Simulation summary

BiSbTe$_{3}$ [P2/m, No. 10], Si$_{\mathrm{Sb}}$, atomically ordered alloy by r2SCAN+rVV10 → Bader charge of the Si atom in charge state +1 0.74 e, Bader charge of the Si atom in charge state -1 0.44 e
interstitial Ag in amorphous AlN, net charge +1, mean of per-cell minimum-energy sites by r²SCAN (remark: a learned potential made the glass) → atoms-in-molecules (AIM) charge on Ag 0.30 e, net spin magnetization 0.0 μ_B
In-Zn-O in the amorphous phase (In:Zn at. ratio 1:2), O atom (bonded to 1 In and 2 Zn; 2.87 Å from the defect) at an O vacancy holding one H (charge -1; as H on metal; the missing O was bonded to 2 In and 2 Zn; nearest metals In at 1.9 Å, Zn at 2.1 Å, Zn at 2.1 Å, In at 2.2 Å and Zn at 3.5 Å) by HSE06 on r2SCAN geometries (remark: such values missed their lab check; a learned potential made the glass; it may ionize in a larger cell; metals trap two of the electrons, and in HSE06 such forms are almost never as stable as charge +1) → nuclear quadrupole coupling constant C_Q of ¹⁷O 4.76 MHz
Pd2Si [P-62m], C migration by the interstitial mechanism, in the fastest direction, along [001], under 1 bar each of CH4 and H2, as if the solution stayed dilute and no compound formed by PBEsol + harmonic transition-state theory on rescaled r2SCAN geometries and vibrations (remark: not checked against measurements; one saddle of the network is mostly a move of host atoms, with an assumed prefactor; one hop wasn't confirmed by a DFT saddle, so a barrier may be higher) → log10 permeability in atoms/(m·s) at 100 °C -37.7, log10 permeability in atoms/(m·s) at 400 °C -8.7, log10 permeability in atoms/(m·s) at 800 °C 4.9
Ga-Zn-O in the amorphous phase (Ga:Zn at. ratio 1:5), Zn atom (bonded to 4 O; 3.90 Å from the defect) at an O vacancy (charge +2; the missing O was bonded to 4 Zn; nearest metals Zn at 2.1 Å, Zn at 2.6 Å, Zn at 2.7 Å, Zn at 2.8 Å and Zn at 3.4 Å) by r²SCAN (remark: not checked against measurements; a learned potential made the glass; without the cell's charged background, about 0.2 eV higher per unit of positive charge; with the core hole its sign may differ) → initial-state Zn 1s core-level binding energy shift relative to the Zn average in the defect-free film -0.25 eV, Zn 1s binding energy shift in the initial-state approximation, relative to the same atom without the defect -0.23 eV
decomposition of SiH$_{2}$I$_{2}$* to SiH$_{2}$I* + I* over silicon-terminated CoSi$_{2}$(111) with preadsorbed chlorine (9.0 atoms/nm²), surface cell area 1.12 nm² by rev-vdW-DF2 (remark: not checked against measurements; the surface itself rearranges; the layer rearranges into a higher form than its reference, and a lower one may exist; may include a further rebuilding of the surface) → ΔE$_{rxn}$ (species adsorbed separately) 1.55 eV
decomposition of SiH$_{2}$Cl$_{2}$* to SiHCl$_{2}$* + H* over silicon-terminated NiSi$_{2}$(111) with preadsorbed chlorine (8.7 atoms/nm²), surface cell area 1.15 nm² by r2SCAN+rVV10//rev-vdW-DF2 (remark: the same calculation in rev-vdW-DF2 missed its lab check on clean surfaces' barriers; the surface itself rearranges; it binds differently on the clean surface) → TS energy shift, covered minus clean surface, gas-referenced 1.56 eV
a free-standing (001) film of 6 cation layers cut from polar orthorhombic (Pca21) ZrO2, polar axis c, 1×2 cell, with 2 × (OH⁻ added on the positive face and H⁺ added on the negative face), doped with 1 Hf for Zr per 53 Å² cell, dopants in the middle layers by r2SCAN on r2SCAN+rVV10 geometries (remark: not checked against measurements) → solution energy (taking up monoclinic HfO2 and giving off monoclinic ZrO2) 0.003 eV per Hf
H$_{2}$O(ads) → OH(ads) + H(ads) on Si-terminated PtSi(011), axes b < a < c, at an Si precoverage of 15.8 nm⁻², surface cell area 1.58 nm² by harmonic transition-state theory on optB88-vdW//rev-vdW-DF2 (remark: the same calculation in rev-vdW-DF2 missed its lab check on clean surfaces' barriers; the surface itself rearranges; the layer rearranges into a lower form than its reference; an adsorbed state may be short-lived; the search may have missed a lower arrangement of the layer) → 300 °C reverse rate constant per site at unit coverages, log10(k/s⁻¹) -5.9
AlN(10-10) passivated with one NH$_{2}$ group per top-layer Al and one H atom per top-layer N, reaction N-H* + AlH3(NMe3) → N-AlH2(NMe3)* + H2 (first ligand exchange), 0.93 nm² supercell by RPBE//r2SCAN+rVV10 (remark: not checked against measurements) → energy change on reactant adsorption (adsorbed minus separated) -0.09 eV, E$_{rxn}$ at the preferred site among those considered (non-interacting reactants to non-interacting products) -0.58 eV
hydroxylated α-Al2O3(1-102), with 4.1 terminal OH and 4.1 bridging OH per nm², after adsorbing 3.3 HF per nm², 1.22 nm² surface cell by r2SCAN+rVV10 (remark: the starting surface has a lower form) → Q$_{Bader}$ (mean, before modification) of surface Al that ends up bonded to 1 added F 2.60 e, average Bader charge on surface Al atoms with 1 added F, after surface modification 2.61 e, average initial length of the Al–O back bonds left unbroken by the modification, for surface Al atoms that bond to 1 added F 1.969 Å, average length of the unbroken Al–O back bonds after surface modification, for surface Al atoms with 1 added F attached 1.919 Å
H interstitial in an amorphous In-Hf mixed oxide (In:Hf = 5:1 by moles of metal), S3 (155-atom structural model) by r2SCAN + transition-state theory (remark: a learned potential made the glass; not checked against measurements) → D$_{H}$/D$_{D}$ at 100 °C 2.7, D$_{H}$/D$_{D}$ at 200 °C 2.0, D$_{H}$/D$_{D}$ at 300 °C 1.8, D$_{H}$/D$_{D}$ at 400 °C 1.7
bare NiAl(110), ordered monolayer of the thiol C11H24OS (R-SH → RS* + ½ H2, R = 11-hydroxyundecyl), 3.46 molecules per nm², 2 per cell by rev-vdW-DF2 (remark: this kind of calculation missed its lab check; such changes were mostly too negative) → work function change upon coating -1.48 eV
monoclinic ZrO2 [P21/c], Rh on Zr's site, charge +2, spin 3/2, about C1 symmetry, nucleus: O with 3 Zr at 2.06 to 2.14 Å, 5.25 Å from the atom with the most spin by HSE (remark: a lower, rearranged state exists) → a$_{iso}$(¹⁷O) -2.68 MHz, ¹⁷O dipolar hyperfine coupling T (A∥ = a$_{iso}$ + 2T) -3.25 MHz, atomic spin population (Voronoi partitioning) 0.057 electrons, s-orbital spin population in the atom's PAW sphere 0.001 electrons, site-projected net spin of p character (PAW sphere) 0.051 electrons
near-interface H_i at the GaN(0001)/Al$_{2}$SiO$_{5}$ interface, depth 1.8 Å in a-Al$_{2}$SiO$_{5}$ from interface 1 (Ga-face GaN (0001) against Al$_{2}$SiO$_{5}$), coordinated by 1 O at q = +1, by 1 Si at q = -1, E$_{F}$ = E$_{VBM}$(GaN), H$_{2}$-molecule reference by HISS (remark: one site in one model; includes a wider rearrangement of the stack; not converged with the cell's size; not checked against measurements) → ΔE$_{f}$, charge state -1 3.47 eV
VSi2 [P6222], B trapped at a vacancy of Si by r2SCAN+rVV10 on rescaled r2SCAN geometries (remark: not checked against measurements) → log10 of the vacancy concentration per host atom required to trap 50% of the B at 100 °C -33.5, log10 of the vacancy concentration per host atom required to trap 50% of the B at 400 °C -19.2, log10 of the vacancy concentration per host atom required to trap 50% of the B at 800 °C -12.6
the gas-phase ligand exchange Ti(CH3)Cl3 + AlCl3 → TiCl4 + Al(CH3)Cl2 by PW6B95-D3(BJ)//ωB97X-D3(BJ) (remark: not checked against measurements) → activation enthalpy ΔH‡ at 298 K for the singlet pathway from isolated reactants -7.9 kJ/mol
reaction Al(N(CH3)2)3* → Al(N(CH3)2)2* + N(CH3)2* on Al-terminated θ-CuAl2(001) precovered with 1.1 iPr-amd per nm², 1.83 nm² cell, iPr-amd: N,N'-diisopropylacetamidinate by harmonic transition-state theory on rev-vdW-DF2 (remark: this method missed its lab check on clean surfaces' barriers; the surface itself rearranges; may be too fast, as any rise to the separated fragments isn't counted) → log10(k$_{f}$/s⁻¹) at 200 °C 2.5, log10(k$_{f}$/s⁻¹) at 300 °C 4.5, log10(k$_{f}$/s⁻¹) at 400 °C 5.9
wurtzite ZnO with Ga on 4.17% of the cation sites and compensating vacancies on 2.08% of the cation sites, stress-free, one quasi-random Zn45Ga2O48 cell, uniform polarization reversal through the layered hexagonal structure by DFT-LDA (remark: the same calculation in r2SCAN+rVV10 missed its lab check; real films switch at far lower fields) → forward intrinsic coercive field (maximum-slope estimate from the switching path) 18.5 MV/cm, E$_{c}$,int from the path's maximum slope, backward direction 16.9 MV/cm
Zn/Hf co-substituted wurtzite Al$_{0.67}$Sc$_{0.33}$N with cation-site fractions of 8.33% Zn and 8.33% Hf, fully relaxed, one Al$_{24}$Sc$_{16}$Hf$_{4}$Zn$_{4}$N$_{48}$ SQS, lowest unconstrained polarization switching pathway found for 48 f.u. by r2SCAN+rVV10 (remark: not checked against measurements) → transition-state energy for polarization switching, relative to the initial polar state 38.4 meV per formula unit
bixbyite indium sesquioxide [Ia-3, No. 206], O$_{\mathrm{i}}$–Sn$_{\mathrm{In}}$ complex, charge 0, spin 1/2, on the In site with 6 O at a mean 2.19 Å, about C1 symmetry, nucleus: In with 6 O at 2.09 to 2.21 Å, 3.84 Å from the atom with the most spin by HSE (remark: this charge is never the stable one; the isotropic part lacks core polarization) → ¹¹⁵In HFC tensor principal value closest to zero -33.6 MHz, indium-115 hyperfine tensor eigenvalue with the second-largest absolute value -44.9 MHz, largest-magnitude principal component of the indium-115 hyperfine interaction -45.2 MHz
amorphous In-Ga-Zn oxide (In:Ga:Zn = 1:3:2), O atom (of a hydroxyl; neighbours Ga at 1.91 Å (which has 5 O), Zn at 2.07 Å (5 O); H at 0.971 Å; 0.97 Å from the defect) at interstitial H (charge +1; as a hydroxyl; nearest metals Ga at 2.3 Å, Ga at 2.4 Å, Zn at 2.5 Å, Zn at 2.9 Å and Ga at 3.1 Å) by r²SCAN (remark: not checked against measurements; a learned potential made the glass; includes a lasting rearrangement of the glass; without the cell's charged background, about 0.2 eV higher per unit of positive charge; with the core hole its sign may differ) → initial-state O 1s core-level binding energy shift relative to the O average in the defect-free film -0.01 eV, O 1s binding energy shift in the initial-state approximation, relative to the same atom without the defect 0.59 eV
pristine (100) face of TiC, ordered monolayer of the amine C4H11N (R-NH2 → RNH2*, R = butyl), 4.29 molecules/nm², 2 per cell by optB88-vdW on rev-vdW-DF2 geometries (remark: not checked against measurements; noisy by about 0.05 eV) → work function of the bare surface 4.70 eV
In-Zn-O in the amorphous phase (In:Zn at. ratio 1:1), O atom (bonded to 2 In and 2 Zn; 3.25 Å from the defect) at interstitial H (charge -1; as a hydroxyl; nearest metals In at 2.6 Å, Zn at 2.6 Å, In at 2.6 Å, In at 2.9 Å and Zn at 2.9 Å) by r²SCAN (remark: not checked against measurements; a learned potential made the glass; metals trap two of the electrons, and in HSE06 such forms are almost never as stable as charge +1; includes a lasting rearrangement of the glass; without the cell's charged background, about 0.2 eV higher per unit of positive charge; with the core hole its sign may differ) → initial-state O 1s core-level binding energy shift relative to the O average in the defect-free film 0.11 eV, O 1s binding energy shift in the initial-state approximation, relative to the same atom without the defect 0.18 eV
zircon (ZrSiO$_{4}$), La$_{\mathrm{Zr}}$–F$_{\mathrm{O}}$ complex, charge +1, spin 1/2, about C1 symmetry, nucleus: O with 1 Si at 1.66 Å and 2 Zr at 2.21 to 2.30 Å, 2.26 Å from the atom with the most spin by r2SCAN on HSE06 geometries (remark: the defect's images may have set the spin's place; the sign means little, as η is near 1) → ¹⁷O NQCC 3.89 MHz
α-quartz GeO2 [P3121], Al on Ge's site next to interstitial H, charge +1, spin 1/2, about C1 symmetry, nucleus: O with 1 Al at 1.70 Å and 1 Ge at 1.73 Å, 2.7 Å from the atom with the most spin by PBEsol on HSE06 geometries (remark: HSE06, which gave the structure, may spread the hole too far) → a$_{iso}$(¹⁷O) -9.27 MHz, ¹⁷O dipolar hyperfine coupling T (A∥ = a$_{iso}$ + 2T) -27.4 MHz, ¹⁷O NQCC -4.63 MHz, atomic spin population (Voronoi partitioning) 0.181 electrons
Ru (elemental ruthenium) [P6$_{3}$/mmc, No. 194], under uniaxial tension along [2-1-13], all other stress components relaxed by RPBE (remark: past the first instability in r2SCAN) → σ$_{true}$ (tension, ε = 7.5%) 25.4 GPa, σ$_{true}$ (tension, ε = 8.8%) 27.1 GPa, σ$_{true}$ (tension, ε = 10%) 28.3 GPa, σ$_{true}$ (tension, ε = 11.1%) 28.5 GPa, σ$_{true}$ (tension, ε = 12.5%) 28.1 GPa, σ$_{true}$ (tension, ε = 15%) 22.9 GPa
α-quartz silicon(IV) oxide, Ir$_{\mathrm{i}}$, charge +2, spin 1/2, about C1 symmetry, nucleus: O with 2 Si at 1.68 Å and 1 Ir at 2.01 Å, 2.01 Å from the atom with the most spin by r2SCAN on HSE06 geometries → ¹⁷O NQCC 6.51 MHz, atomic spin population (Voronoi partitioning) 0.018 electrons
In-Zn-O in the amorphous phase (In:Zn at. ratio 2:1), O atom (bonded to 2 In and 2 Zn at 1.99 to 2.26 Å), quenched, defect-free, sample ID 3 by r²SCAN (remark: such values missed their lab check; a learned potential made the glass) → nuclear quadrupole coupling constant C_Q of ¹⁷O 1.36 MHz, electric field gradient asymmetry parameter 0.27
anatase TiO2 [I41/amd], Co on Ti's site, net spin 3 μB at charge 0 and 4 μB at charge -1, in a metastable form at charge 0 by HSE (remark: the same atoms are lower as another defect; a lower electronic state was found; such values missed their lab check) → E$_{rel}$ (q = 0, from the q = -1 geometry) 0.97 eV, dimensionless Huang–Rhys coupling constant S for the defect relaxing in charge state 0 from its charge -1 geometry 20, effective phonon frequency ħΩ for charge state 0 in the 0/-1 configuration coordinate diagram 41 meV, E$_{rel}$ (q = -1, from the q = 0 geometry) 1.12 eV, dimensionless Huang–Rhys coupling constant S for the defect relaxing in charge state -1 from its charge 0 geometry 33, effective phonon frequency ħΩ for charge state -1 in the 0/-1 configuration coordinate diagram 28 meV
La-doped tetragonal (P42/nmc) Hf$_{0.25}$Zr$_{0.75}$O$_{2}$ with La on 6.25% of cation sites and compensating vacancies on 1.56% of O sites, no applied stress, one SQS realization with cell contents Zr$_{23}$Hf$_{7}$La$_{2}$O$_{63}$ by r2SCAN+rVV10 → effective coordination of O atoms 3.3, mean bond distance of O to its bonded neighbours 2.155 Å
the aqueous cleavage of the Si-O bond of Si(CH3)F2-OSiH3 (a cluster model of a low-k organosilicate) by water, 3 further explicit waters, in pure water, associative path by PBE0-D3(BJ)/SMD//B3LYP-D4 (remark: this method missed its lab check; the change with temperature is unreliable) → per-bond log10 TST rate (rate in s⁻¹) in water alone at T = 80 °C 1.1, per-bond log10 TST rate (rate in s⁻¹) in water alone at T = 160 °C 1.6